Simulation summary

Fe–Co–Y glass (53 at.% Fe, 33 at.% Co and 14 at.% Y) by DFT-r2SCAN (remark: a learned potential made the glass) -> phonon heat capacity Cv(500 K) in the harmonic approximation 0.395 kJ/(kg K), phonon heat capacity Cv(600 K) in the harmonic approximation 0.398 kJ/(kg K)
Co–Zr–Cr glass (73 at.% Co, 20 at.% Zr and 7 at.% Cr) by DFT-r2SCAN (remark: a learned potential made the glass) -> phonon heat capacity Cv(100 K) in the harmonic approximation 0.231 kJ/(kg K), phonon heat capacity Cv(150 K) in the harmonic approximation 0.299 kJ/(kg K), phonon heat capacity Cv(200 K) in the harmonic approximation 0.331 kJ/(kg K), phonon heat capacity Cv(250 K) in the harmonic approximation 0.349 kJ/(kg K), phonon heat capacity Cv(300 K) in the harmonic approximation 0.359 kJ/(kg K), phonon heat capacity Cv(400 K) in the harmonic approximation 0.369 kJ/(kg K)
Ge–Se glass (16 at.% Ge and 84 at.% Se) by r²SCAN+rVV10 (remark: a learned potential made the glass) -> phonon heat capacity Cv(100 K) in the harmonic approximation 0.222 kJ/(kg K), phonon heat capacity Cv(150 K) in the harmonic approximation 0.264 kJ/(kg K), phonon heat capacity Cv(200 K) in the harmonic approximation 0.285 kJ/(kg K), phonon heat capacity Cv(250 K) in the harmonic approximation 0.296 kJ/(kg K), phonon heat capacity Cv(300 K) in the harmonic approximation 0.303 kJ/(kg K), phonon heat capacity Cv(400 K) in the harmonic approximation 0.310 kJ/(kg K)
Hf0.67Ga0.27Zr0.06Ox glass by r²SCAN+rVV10 (remark: a learned potential made the glass) -> phonon heat capacity Cv(500 K) in the harmonic approximation 0.367 kJ/(kg K), phonon heat capacity Cv(600 K) in the harmonic approximation 0.379 kJ/(kg K)
amorphous Al83Hf17 oxynitride with 43% N by r²SCAN+rVV10 (remark: a learned potential made the glass) -> phonon heat capacity Cv(500 K) in the harmonic approximation 0.665 kJ/(kg K), phonon heat capacity Cv(600 K) in the harmonic approximation 0.700 kJ/(kg K)
In–Ge–As–S glass (6 at.% In, 23 at.% Ge, 20 at.% As and 51 at.% S) by r²SCAN+rVV10 (remark: a learned potential made the glass) -> phonon heat capacity Cv(100 K) in the harmonic approximation 0.254 kJ/(kg K), phonon heat capacity Cv(150 K) in the harmonic approximation 0.328 kJ/(kg K), phonon heat capacity Cv(200 K) in the harmonic approximation 0.371 kJ/(kg K), phonon heat capacity Cv(250 K) in the harmonic approximation 0.396 kJ/(kg K), phonon heat capacity Cv(300 K) in the harmonic approximation 0.412 kJ/(kg K), phonon heat capacity Cv(400 K) in the harmonic approximation 0.429 kJ/(kg K)
HfYOx glass (Hf:Y = 90:10) by r²SCAN+rVV10 (remark: a learned potential made the glass) -> phonon heat capacity Cv(100 K) in the harmonic approximation 0.118 kJ/(kg K), phonon heat capacity Cv(150 K) in the harmonic approximation 0.176 kJ/(kg K), phonon heat capacity Cv(200 K) in the harmonic approximation 0.221 kJ/(kg K), phonon heat capacity Cv(250 K) in the harmonic approximation 0.255 kJ/(kg K), phonon heat capacity Cv(300 K) in the harmonic approximation 0.279 kJ/(kg K), phonon heat capacity Cv(400 K) in the harmonic approximation 0.311 kJ/(kg K)
Si0.49Al0.34Ca0.17Ox glass by r²SCAN+rVV10 (remark: a learned potential made the glass) -> phonon heat capacity Cv(100 K) in the harmonic approximation 0.270 kJ/(kg K), phonon heat capacity Cv(150 K) in the harmonic approximation 0.426 kJ/(kg K), phonon heat capacity Cv(200 K) in the harmonic approximation 0.555 kJ/(kg K), phonon heat capacity Cv(250 K) in the harmonic approximation 0.660 kJ/(kg K), phonon heat capacity Cv(300 K) in the harmonic approximation 0.747 kJ/(kg K), phonon heat capacity Cv(400 K) in the harmonic approximation 0.874 kJ/(kg K)
Fe–B–C glass (73 at.% Fe, 22 at.% B and 5 at.% C) by DFT-r2SCAN (remark: a learned potential made the glass) -> phonon heat capacity Cv(500 K) in the harmonic approximation 0.532 kJ/(kg K), phonon heat capacity Cv(600 K) in the harmonic approximation 0.543 kJ/(kg K)
aluminum silicon hafnium oxynitride glass (Al0.52Si0.35Hf0.13O0.696N0.696) by r²SCAN+rVV10 (remark: a learned potential made the glass) -> phonon heat capacity Cv(100 K) in the harmonic approximation 0.163 kJ/(kg K), phonon heat capacity Cv(150 K) in the harmonic approximation 0.281 kJ/(kg K), phonon heat capacity Cv(200 K) in the harmonic approximation 0.387 kJ/(kg K), phonon heat capacity Cv(250 K) in the harmonic approximation 0.476 kJ/(kg K), phonon heat capacity Cv(300 K) in the harmonic approximation 0.548 kJ/(kg K), phonon heat capacity Cv(400 K) in the harmonic approximation 0.651 kJ/(kg K)
Hf0.64Mg0.19Nb0.1Al0.07Ox glass by r²SCAN+rVV10 (remark: a learned potential made the glass) -> phonon heat capacity Cv(100 K) in the harmonic approximation 0.132 kJ/(kg K), phonon heat capacity Cv(150 K) in the harmonic approximation 0.201 kJ/(kg K), phonon heat capacity Cv(200 K) in the harmonic approximation 0.257 kJ/(kg K), phonon heat capacity Cv(250 K) in the harmonic approximation 0.299 kJ/(kg K), phonon heat capacity Cv(300 K) in the harmonic approximation 0.330 kJ/(kg K), phonon heat capacity Cv(400 K) in the harmonic approximation 0.370 kJ/(kg K)
amorphous Hf92Si8 oxide by r²SCAN+rVV10 (remark: a learned potential made the glass) -> phonon heat capacity Cv(500 K) in the harmonic approximation 0.333 kJ/(kg K), phonon heat capacity Cv(600 K) in the harmonic approximation 0.345 kJ/(kg K)
Pb0.38Nb0.32Bi0.3Ox glass by r²SCAN+rVV10 (remark: a learned potential made the glass) -> phonon heat capacity Cv(500 K) in the harmonic approximation 0.305 kJ/(kg K), phonon heat capacity Cv(600 K) in the harmonic approximation 0.313 kJ/(kg K)
BCNH glass (atomic ratio B:C:N:H = 49:24:10:17, mass density 2.634 g cm⁻³) by r²SCAN+rVV10 (remark: a learned potential made the glass; the glass is under strong stress) -> phonon heat capacity Cv(500 K) in the harmonic approximation 1.58 kJ/(kg K), phonon heat capacity Cv(600 K) in the harmonic approximation 1.77 kJ/(kg K)
amorphous Sn68In21Al11 oxide by r²SCAN+rVV10 (remark: a learned potential made the glass) -> phonon heat capacity Cv(100 K) in the harmonic approximation 0.158 kJ/(kg K), phonon heat capacity Cv(150 K) in the harmonic approximation 0.238 kJ/(kg K), phonon heat capacity Cv(200 K) in the harmonic approximation 0.302 kJ/(kg K), phonon heat capacity Cv(250 K) in the harmonic approximation 0.350 kJ/(kg K), phonon heat capacity Cv(300 K) in the harmonic approximation 0.386 kJ/(kg K), phonon heat capacity Cv(400 K) in the harmonic approximation 0.432 kJ/(kg K)
Ba0.34Ti0.07Te0.59Ox glass by r²SCAN+rVV10 (remark: a learned potential made the glass) -> phonon heat capacity Cv(500 K) in the harmonic approximation 0.398 kJ/(kg K), phonon heat capacity Cv(600 K) in the harmonic approximation 0.409 kJ/(kg K)